α-cristobalite SiO2(101) with single silanols (one OH per surface Si) at 4.9 per nm², reaction Cr(CO)6 → Cr(CO)5* + CO (neutral ligand's displacement), A = 1.63 nm² per surface cell / rev-vdW-DF2//r²SCAN+rVV10 (remark: not checked against measurements) / E_a (relative to the adsorbed state) 1.67 eV / TS energy vs. separated reactants 1.26 eV / reverse activation energy from the adsorbed products 0.60 eV / overall kinetic barrier for reaction and desorption (largest cumulative climb between any state and a later one) 1.67 eV